PBEsol on r2SCAN+rVV10 geometries gives the Ir/o-HfO<sub>2</sub>/Ir stack in short circuit ((001)-oriented Pca2_1 film, (110)-oriented metal) (8 cation planes thick, fcc Ir strained to fit the film, abrupt single-domain model, polarization counted from cubic fluorite, polarized from bottom to top, with one O moved from the film's outermost layer into the electrode at the bottom interface, one per 79 Å², neutral cell) (remark: the same calculation in r2SCAN+rVV10 missed its lab check) an energy with that O displaced into the electrode, relative to leaving it in place of 4.64 eV.
LDA on r2SCAN+rVV10 geometries gives a short-circuited HfN(111)/Hf<sub>0.5</sub>Zr<sub>0.5</sub>O<sub>2</sub>(001)/HfN(111) capacitor with a polar Pca2_1 film and Hf-terminated electrodes (8 cation planes thick, ordered alloy, rock-salt HfN strained to fit the film, abrupt single-domain model, polarization counted from cubic fluorite, polarized from bottom to top, with one O moved from the film's outermost layer into the electrode at the bottom interface, one per 79 Å², neutral cell) (remark: the same calculation in r2SCAN+rVV10 missed its lab check; the electrode is strained by up to 5.3%; the film became distorted at an interface) an energy with that O displaced into the electrode, relative to leaving it in place of 6.55 eV.
PBEsol with a finer k-mesh on r2SCAN+rVV10 geometries predicts that a shorted capacitor of polar (Pca21) HfO2 (001) between Ti-ended TiN(111) electrodes (8 cation planes thick, rock-salt TiN strained to fit the film, abrupt single-domain model, polarization counted from cubic fluorite, polarized from bottom to top, with one O moved from the film's outermost layer into the electrode at the top interface, one per 79 Å², neutral cell) (remark: the same calculation in r2SCAN+rVV10 missed its lab check; an electrode reconstructed; the defect may be spread over several sites) has an energy with that O displaced into the electrode, relative to leaving it in place of -0.02 eV.
LDA on r2SCAN+rVV10 geometries predicts that a short-circuited RuO<sub>2</sub>(100)/Hf<sub>0.5</sub>Zr<sub>0.5</sub>O<sub>2</sub>(001)/RuO<sub>2</sub>(100) capacitor with a polar Pca2_1 film and O-terminated electrodes (8 cation planes thick, ordered alloy, rutile RuO2 strained to fit the film, abrupt single-domain model, polarization counted from cubic fluorite, polarized from bottom to top, with one O moved from the film's outermost layer into the electrode at the top interface, one per 79 Å², neutral cell) (remark: the same calculation in r2SCAN+rVV10 missed its lab check; the film became distorted at an interface) has an energy with that O displaced into the electrode, relative to leaving it in place of 4.78 eV.